{"formula": "Be8Ge7CAs4P12", "sg": "P1", "xc": "r2SCANh", "magnetization M [Bohr magnetons per atom]": 0.00}
{"formula": "Sn5Nb3O12F", "sg": "P6_3/m", "xc": "r2SCAN", "magnetization M [Bohr magnetons per atom]": 0.00}
{"formula": "AlB2", "sg": "P6/mmm", "xc": "PBEsol", "magnetization M [Bohr magnetons per atom]": 0.00}
{"formula": "TiTcGa", "sg": "P-3m1", "xc": "r2SCAN", "magnetization M [Bohr magnetons per atom]": 0.06}
{"formula": "La2(CN2)NCl", "sg": "Cmmm", "xc": "r2SCAN+rVV10", "magnetization M [Bohr magnetons per atom]": 0.00}
{"formula": "ZrMo2O8", "sg": "C2/c", "xc": "r2SCAN+rVV10", "magnetization M [Bohr magnetons per atom]": 0.00}
{"formula": "Pd5InSe2", "sg": "I4/mmm", "xc": "r2SCAN", "magnetization M [Bohr magnetons per atom]": 0.00}
{"formula": "LaAuSb2", "sg": "P4/nmm", "xc": "r2SCAN", "magnetization M [Bohr magnetons per atom]": 0.00}
{"formula": "Tl2GeTe5", "sg": "P4/mbm", "xc": "r2SCAN+rVV10", "magnetization M [Bohr magnetons per atom]": 0.00}
{"formula": "Ti3Zn2O", "sg": "P4132", "xc": "r2SCAN", "remark": "the magnetic order is undecided", "magnetization M [Bohr magnetons per atom]": 0.26}
{"formula": "LiCrTi2N4", "sg": "Imma", "xc": "PBEsol", "magnetization M [Bohr magnetons per atom]": 0.00}
{"formula": "WBe4Cd3Sn8P16", "sg": "I-4", "xc": "r2SCAN", "magnetization M [Bohr magnetons per atom]": 0.00}